Simulation summary

germanium monotelluride [#160], polar rhombohedral structure, in uniaxial strain normal to (10-10), lateral lattice held by r2SCAN => separation of the germanium–tellurium neighbours most extended by the load at 0% applied tensile strain 2.817 Å, separation of the germanium–tellurium neighbours most extended by the load at 1.2% applied tensile strain 2.840 Å, separation of the germanium–tellurium neighbours most extended by the load at 2.1% applied tensile strain 2.867 Å, separation of the germanium–tellurium neighbours most extended by the load at 2.6% applied tensile strain 2.882 Å, separation of the germanium–tellurium neighbours most extended by the load at 3% applied tensile strain 2.901 Å, separation of the germanium–tellurium neighbours most extended by the load at 3.4% applied tensile strain 2.935 Å